L12-ordered Au3Cu, palladium substituting for copper (PdCu), doped with 6.25% palladium by r2SCAN -> electronic DOS in a window of about ±0.4 eV centered on the Fermi energy 0.257 states/eV per atom
In2Ru [P4/mmm] by HSE06 -> electronic DOS in a window of about ±0.4 eV centered on the Fermi energy 0.350 states/eV per atom
BaYB12 [Fm-3m], neutral B vacancy, 56-atom cell by r2SCAN -> electronic DOS in a window of about ±0.4 eV centered on the Fermi energy 0.094 states/eV per atom
NbO4Ru [R-3m], neutral niobium vacancy (VNb), 24 atoms/cell by PBEsol -> electronic DOS in a window of about ±0.4 eV centered on the Fermi energy 0.196 states/eV per atom
PtTi3 [Pm-3n], cadmium substituting for titanium (CdTi), sublattice concentration 1/24 by r2SCAN -> electronic DOS in a window of about ±0.4 eV centered on the Fermi energy 1.088 states/eV per atom
AlBa2In5Mn2 [I4/mmm] by PBEsol (remark: not the ground state) -> electronic DOS in a window of about ±0.4 eV centered on the Fermi energy 0.555 states/eV per atom, spin polarisation near the Fermi level 2.48 %, Voigt–Reuss–Hill shear modulus 34.90 GPa, E_Hill 86.54 GPa, Γ-point frequency of the computational cell's topmost phonon branch 376.9 cm^-1, maximum site-projected spin moment 1.661 μ_B
C2InMgTi4 [P-6m2] by PBEsol -> electronic DOS in a window of about ±0.4 eV centered on the Fermi energy 0.591 states/eV per atom
Co7Rh5 [P3m1] by r2SCAN -> electronic DOS in a window of about ±0.4 eV centered on the Fermi energy 0.892 states/eV per atom, spin polarisation near the Fermi level -36.48 %, maximum site-projected spin moment 2.103 μ_B
As4La2MgPd3 [P-4m2] by LDA -> electronic DOS in a window of about ±0.4 eV centered on the Fermi energy 0.358 states/eV per atom
IrMnPt2 [P4/mmm], neutral antisite manganese on the platinum sublattice (MnPt), 32 atoms/cell by PBEsol -> electronic DOS in a window of about ±0.4 eV centered on the Fermi energy 0.861 states/eV per atom, spin polarisation near the Fermi level 5.57 %, net spin magnetic moment per cell 2.551 μ_B, maximum site-projected spin moment 3.461 μ_B
CoW [P-1] by PBEsol -> electronic DOS in a window of about ±0.4 eV centered on the Fermi energy 0.892 states/eV per atom
Heusler Co2FeGe [Fm-3m], palladium substituting for cobalt (PdCo), sublattice concentration 1/16 by r2SCAN+rVV10 -> electronic DOS in a window of about ±0.4 eV centered on the Fermi energy 0.431 states/eV per atom, spin polarisation near the Fermi level -33.34 %, net spin magnetic moment per cell 48.56 μ_B, maximum site-projected spin moment 3.179 μ_B
cubic LaMn7O12, neutral oxygen vacancy (VO), 40 atoms/cell by r2SCAN+rVV10 -> electronic DOS in a window of about ±0.4 eV centered on the Fermi energy 0.180 states/eV per atom, spin polarisation near the Fermi level 81.77 %, net spin magnetic moment per cell 56 μ_B, maximum site-projected spin moment 3.940 μ_B
Al6CoSi2 [P-62m], germanium substituting for silicon (GeSi), doped with 8.33% germanium by r2SCAN -> electronic DOS in a window of about ±0.4 eV centered on the Fermi energy 0.240 states/eV per atom
Ag3CuGe4P4S4 [R3m] by SCAN+rVV10 -> electronic DOS in a window of about ±0.4 eV centered on the Fermi energy 0.102 states/eV per atom
Sc3InC [R-3m], P substituting for C, 1 in 7 by OFR2 -> electronic DOS in a window of about ±0.4 eV centered on the Fermi energy 0.291 states/eV per atom
BaO8P2Sc [P-3m1] by r2SCAN -> electronic DOS in a window of about ±0.4 eV centered on the Fermi energy 0.671 states/eV per atom
GaNiRu2Sc4 [R-3m], neutral antisite scandium on the nickel sublattice (ScNi), 32 atoms/cell by r2SCAN -> electronic DOS in a window of about ±0.4 eV centered on the Fermi energy 0.557 states/eV per atom
BaIn2Y [P4/mmm] by PBEsol -> electronic DOS in a window of about ±0.4 eV centered on the Fermi energy 0.667 states/eV per atom
CoPt4 [C2/m], aluminum substituting for platinum (AlPt), sublattice concentration 1/24 by r2SCAN -> electronic DOS in a window of about ±0.4 eV centered on the Fermi energy 0.911 states/eV per atom, spin polarisation near the Fermi level -27.59 %, net spin magnetic moment per cell 19.34 μ_B, maximum site-projected spin moment 2.240 μ_B
Cu2InS2Se [Cc] by PBEsol -> electronic DOS in a window of about ±0.4 eV centered on the Fermi energy 0.456 states/eV per atom
CHfMgTi2 [P4/mmm], neutral hafnium vacancy (VHf), 30 atoms/cell by PBEsol -> electronic DOS in a window of about ±0.4 eV centered on the Fermi energy 0.757 states/eV per atom
W3Mo3Cr2N8 [P3m1], C substituting for N (site 8 of 8), 4.17% C by HSE06 -> electronic DOS in a window of about ±0.4 eV centered on the Fermi energy 0.313 states/eV per atom
As4AuLa2Ni3 [P-4m2], neutral antisite nickel on the gold sublattice (NiAu), 40 atoms/cell by PBEsol -> electronic DOS in a window of about ±0.4 eV centered on the Fermi energy 0.452 states/eV per atom
Al3AsGaN2Sb [Cm] by r2SCAN -> electronic DOS in a window of about ±0.4 eV centered on the Fermi energy 0.241 states/eV per atom
AuC3Ta4 [P6_3/mmc], indium substituting for gold (InAu), doped with 25% indium by PBEsol -> electronic DOS in a window of about ±0.4 eV centered on the Fermi energy 0.352 states/eV per atom
Ge4NiPt2 [R-3m], neutral platinum vacancy (VPt), 28 atoms/cell by MS-PBEl -> electronic DOS in a window of about ±0.4 eV centered on the Fermi energy 0.378 states/eV per atom
GaMg3Y4 [P4/mmm], indium substituting for magnesium (InMg) (next to 6 Mg and 8 Y), sublattice concentration 1/12 by PBEsol -> electronic DOS in a window of about ±0.4 eV centered on the Fermi energy 0.874 states/eV per atom
AlO6Sr2Zr [Fm-3m] by OFR2 -> electronic DOS in a window of about ±0.4 eV centered on the Fermi energy 0.482 states/eV per atom
Al2Cu2PtRhTi2 [P-4m2] by r2SCAN -> electronic DOS in a window of about ±0.4 eV centered on the Fermi energy 0.528 states/eV per atom
Ni5Sc [P6/mmm] by PBEsol -> electronic DOS in a window of about ±0.4 eV centered on the Fermi energy 1.163 states/eV per atom, spin polarisation near the Fermi level -21.22 %, maximum site-projected spin moment 0.310 μ_B
Ti2AlN [P63/mmc], Pb substituting for Ti, 25% Pb by PBEsol (remark: doubtful: the average over energy may be far from the value at the Fermi level itself, and can even change the other way) -> electronic DOS in a window of about ±0.4 eV centered on the Fermi energy 0.462 states/eV per atom